DFT results

Within WC, a (010)-oriented surface of Ge5Si (space group Imm2, #44) (hydrogen-terminated film, 12.1 Å thick) (remark: doubtful: it includes the strain energy of another functional's geometry) is found to have a surface energy referenced to the bulk and molecular H2 of 0.256 J/m^2.

A (100)-oriented surface of PbSnS2 (space group C2/m, #12) (20.6 Å thick film) was studied in HSE06, where its electron affinity χ equals 3.57 eV.

Experiment gives the (110) surface of GaAs (F-43m) a surface energy of 0.73 J/m² (single crystal, (110) face, indentation bend fracture). Within r2SCAN, a (110)-oriented surface of cubic GaAs (4.1 Å thick film) (remark: doubtful: it includes the strain energy of another functional's geometry) is found to have a surface formation energy of 0.57 J/m^2.

A 2D form of TlInAl2Br8 (space group P-1, #2) (2-layer slab) was studied in LDA, where its CBM effective mass equals 0.58 m0.

Within MACE-MPA-0 (machine-learned potential), a (100)-oriented surface of CaPd2As2 (space group I4/mmm, #139) (6.4 Å thick film) is found to have a surface formation energy of 0.74 J/m^2.

A neutral W-on-Mo antisite in WMo2TaN4 (space group P-6m2) (32-atom cell) was studied in r2SCAN, where its average outward movement of the atoms coordinating the defect site equals -0.014 Å and its greatest distance moved by any host atom equals 0.048 Å.

Within r2SCAN, HfGeO4 (space group Cmmm, #65) (remark: without LO-TO splitting) is found to have a highest Γ-point phonon frequency of 820 cm-1.

A 2D form of Ga4TeSeS2 was studied in HSE06@PBE (remark: doubtful), where its E_vac − E_VBM equals 5.54 eV.